Calculated properties

According to r2SCAN+U, BaFeOsO6 (P312) has a volume of 15 Å³ per atom.